{"compound": "C14H18N2O5Zn", "space_group": "C2/c", "method": "r²SCAN+rVV10", "44 component of the elastic stiffness tensor in Voigt notation [GPa]": 10.3, "55 component of the elastic stiffness tensor in Voigt notation [GPa]": 15.4, "66 component of the elastic stiffness tensor in Voigt notation [GPa]": 14.3, "15 component of the elastic stiffness tensor in Voigt notation [GPa]": 9.1, "25 component of the elastic stiffness tensor in Voigt notation [GPa]": 0.7, "35 component of the elastic stiffness tensor in Voigt notation [GPa]": -7.8}
{"compound": "Na2HgNiF6", "space_group": "P21/c", "method": "r²SCAN+U", "mean Bader atomic volume of sodium [Å3]": 8.3, "mean Bader atomic volume of mercury [Å3]": 18.3, "mean Bader atomic volume of nickel [Å3]": 8.7, "mean Bader atomic volume of fluorine [Å3]": 14.3}